DFT results

CdPb5Se3Te3 (space group #1), neutral Cd on the Te site (CdTe) (next to 6 Pb), 24-atom cell, μ_i = μ_i(pure element) by DFT-PBEsol => formation energy 2.05 eV
C2N4Si (space group #224), Ge replacing N (GeN), 1/16 substitution by DFT (LDA) (remark: doubtful: it includes the strain energy of another functional's geometry) => substitution energy 5.70 eV
Si4Sn (space group #8), neutral Sn on the Si site (SnSi) (site 4 of 5), supercell of 30 atoms by DFT-r2SCAN => mean outward shift of the defect site's first shell of neighbours 0.171 Å, largest shift of a host atom 0.175 Å
Ga3RhY2, thin (10-10)-oriented layer, ≈14-Å-thick layer with the outermost Ga substituted by Al, indices in the ordered crystal's lattice basis by DFT-r2SCAN => density of states within about 0.2 eV of the Fermi level 0.423 states/eV per atom
As2CaY2 (space group #127), (100)-oriented surface, film 11.6 angstroms in thickness by vdW-DF-cx => work function 3.05 eV
monoclinic HfO2 (space group P21/c), (110) surface, 3.6 Å film by DFT-PBEsol => ionization potential 6.57 eV
Cd3SSeTe (space group #9), (010)-oriented surface, film 7.5 angstroms in thickness by DFT-PBEsol => electron affinity 4.20 eV
In4Rh (space group #10), neutral native In interstitial (In_i), supercell of 30 atoms by SOGGA => density of states within about 0.4 eV of the Fermi level 0.500 states/eV per atom
BiTe3Y4 (space group #139), (100)-oriented surface, film 9.2 angstroms in thickness by DFT-HSE06 (remark: doubtful: it includes the strain energy of another functional's geometry) => surface energy 0.40 J/m2
AlMnS7Y3 (space group #173), As replacing S (AsS) (site 3 of 3), 1/14 substitution by DFT-PBEsol (remark: not the ground state; doubtful: the moment doesn't fit the electron count, so bands are partly filled on this k-mesh) => net spin moment of the cell 8.5 μB, largest spin moment on one atom 3.694 μB
AuBaMg2Si (space group #107), (100)-oriented surface, film 4.5 angstroms in thickness by DFT-HSE06 => work function 2.48 eV
InN4ScY2 (space group #65), neutral In monovacancy (VIn), supercell of 32 atoms by DFT-HSE06 (remark: doubtful: a hybrid seldom loses a moment, so this one has probably kept a false state from its start) => computed widest gap near the Fermi level 1.815 eV, computed gap between filled and empty levels 0.000 eV, net spin moment of the cell 0.000 μB, largest spin moment on one atom 0.000 μB
InMg2Pd9 (space group #123), Ag replacing In (AgIn), 1/4 substitution by DFT-r2SCAN => density of states within about 0.4 eV of the Fermi level 0.786 states/eV per atom
V11Ru (space group Immm), (001) surface, 6.2 Å film by SOGGA => computed band gap 0.00 eV
Pt3S8Sn (space group #10) by DFT-r2SCAN => electron effective mass 0.51 m_e
O6Sc3Zr (space group #11), Br replacing O (BrO) (site 2 of 6), 1/24 substitution by r2SCAN+D3(BJ) => substitution energy 6.91 eV
Br6CsFrMn2 (space group #187) by DFT-r2SCAN (remark: not the ground state) => magnetic moment 1.00 μB/atom
Ti3TaN (space group Pm-3m), neutral N vacancy, 40-atom cell, from the pure elements by WC (remark: doubtful: it includes the strain energy of another functional's geometry) => formation energy 4.91 eV
BaCo2O8P2 (space group #148) by DFT-HSE06 (remark: doubtful: the cells may differ in a second way, such as a distortion that only some of them made, so their differences needn't come from the stated change) => computed widest gap near the Fermi level 3.909 eV
Al2In3P5 (space group #8), neutral Al on the In site (AlIn) (site 2 of 3), supercell of 30 atoms by DFT-r2SCAN => mean outward shift of the defect site's first shell of neighbours -0.146 Å, largest shift of a host atom 0.151 Å
BaO8Rh4 (space group #166), Se replacing O (SeO) (site 1 of 2), 1/16 substitution by M08-HX => computed widest gap near the Fermi level 2.590 eV, computed gap between filled and empty levels 2.389 eV
MoSe2Te2V (space group #6) by DFT-HSE06 (remark: doubtful: it includes the strain energy of another functional's geometry) => formation energy -0.55 eV/atom
Al8As5Sb3 (space group #1), Te replacing Sb (TeSb) (site 3 of 3), 1/6 substitution by WC (remark: doubtful: it includes the strain energy of another functional's geometry) => substitution energy 0.36 eV
HfNi2Si2Ti (space group #160) by DFT (LDA) => electron effective mass 0.73 m_e
BiGaSr4 (space group #15), (001)-oriented surface, film 12.3 angstroms in thickness by DFT-PBEsol => electron affinity 2.56 eV
CrNaSe2 (space group #164) by DFT-r2SCAN => lattice constant a 3.749 Å, lattice constant c 6.837 Å
FrH2Na (space group #129), (100)-oriented surface, film 13.5 angstroms in thickness by HISS => computed smallest direct gap 3.688 eV
Ti4SiC2S (space group P-6m2), (11-20) surface, 7.7 Å film by DFT-HSE06 => work function 3.39 eV
BeHg2Te3 (space group #36), (100)-oriented surface, film 19.6 angstroms in thickness by DFT (LDA) => ionization potential 5.15 eV
AuPd2Sn4 (space group #12) by PET-MAD-S 1.6 (machine-learned potential) => volume 22.1 Å³/atom
CoS4Zr2 (space group #8), P replacing S (PS) (site 4 of 4), 5% P-doped by PBEsol+DMFT => largest lasting moment of a d shell in the paramagnet 1.280 μB, largest instantaneous moment of a d shell 1.724 μB
MoRuTaV (space group #99) by HSE12s => density of states within about 0.4 eV of the Fermi level 0.306 states/eV per atom